DFT results

Compound  Symmetry  Case  Functional  Remark  Result
ordered Ge₀.₂₅Si₀.₇₅O₂  P3₂21  carbon in an interstitial position  r2SCAN, against HSE06's band edges  -  EC − ED 4.54 eV; acceptor level position above Ev 4.99 eV; deepest defect level measured from the nearest band edge 2.43 eV
ordered In₀.₅GaAl₀.₅O₃  C2/c  lithium in an interstitial position  a hydrogen-like model (on r2SCAN's band mass)  a hydrogen-like estimate  EC − ED 0.04 eV; deepest defect level measured from the nearest band edge 0.04 eV
Al₄GeO₈  C2/m  zinc in an interstitial position  r2SCAN, against HSE06's band edges  -  EC − ED 2.48 eV; deepest defect level measured from the nearest band edge 2.48 eV
wurtzite GaN  P63mc  interstitial Li  a hydrogen-like model (on r2SCAN's band mass)  a hydrogen-like estimate  EC − ED 0.03 eV; deepest defect level measured from the nearest band edge 0.03 eV
monoclinic GeP  C2/m  aluminum in an interstitial position  a hydrogen-like model (on r2SCAN+rVV10's band mass)  a hydrogen-like estimate  EC − ED 0.04 eV; deepest defect level measured from the nearest band edge 0.04 eV
MgZn7O8  Cm  O vacancy  r2SCAN, against HSE06's band edges  -  EC − ED 1.20 eV; deepest defect level measured from the nearest band edge 1.20 eV
MgAs₂  I4₁22  zinc at the arsenic position  r2SCAN, against HSE06's band edges  -  EC − ED 0.28 eV; acceptor level position above Ev 1.45 eV; deepest defect level measured from the nearest band edge 0.28 eV; peak emission energy Eem of the defect 0.69 eV; classical capture barrier 0.23 eV
Cu₂HgSiTeS₃  Cm  zinc in an interstitial position  r2SCAN, against HSE06's band edges  -  EC − ED 0.24 eV; deepest defect level measured from the nearest band edge 0.24 eV
BiInS₃  P2₁/m  silicon at the bismuth position  r2SCAN+rVV10, against HSE06's band edges  -  EC − ED 0.29 eV; acceptor level position above Ev 1.68 eV; deepest defect level measured from the nearest band edge 0.29 eV
Si₂BAs  I-42d  fluorine in an interstitial position  r2SCAN, against HSE06's band edges  -  EC − ED 0.49 eV; acceptor level position above Ev 0.14 eV; deepest defect level measured from the nearest band edge 0.14 eV
Ca2Nb2O7  P21  Na on Ca's site  r2SCAN, against HSE06's band edges  -  EC − ED 3.42 eV; deepest defect level measured from the nearest band edge 1.18 eV; acceptor level position above Ev 1.18 eV; classical capture barrier 0.62 eV; photon energy at the acceptor emission maximum 1.96 eV
zircon-type ZrSiO₄  -  zinc in an interstitial position  r2SCAN, against HSE06's band edges  -  EC − ED 1.33 eV; acceptor level position above Ev 5.86 eV; deepest defect level measured from the nearest band edge 1.35 eV
ordered CuAlSe₁.₅S₀.₅  C2  silicon at the sulfur position  r2SCAN, against HSE06's band edges  -  EC − ED 1.81 eV; acceptor level position above Ev 1.29 eV; deepest defect level measured from the nearest band edge 1.17 eV; peak emission energy Eem of the defect 1.14 eV; classical capture barrier 2.11 eV
Al₂SnO₄  Ama2  hydrogen in an interstitial position  r2SCAN, against HSE06's band edges  -  EC − ED 1.79 eV; deepest defect level measured from the nearest band edge 1.79 eV; acceptor level position above Ev 2.90 eV; formation energy of H_i⁺ at the VBM -0.95 eV
perovskite YGaO₃  -  chlorine in an interstitial position  r2SCAN, against HSE06's band edges  -  EC − ED 2.76 eV; acceptor level position above Ev 3.06 eV; deepest defect level measured from the nearest band edge 2.76 eV
Ga2SnO4  Ama2  interstitial Br  r2SCAN, against HSE06's band edges  -  EC − ED 2.28 eV; acceptor level position above Ev 1.89 eV; deepest defect level measured from the nearest band edge 1.89 eV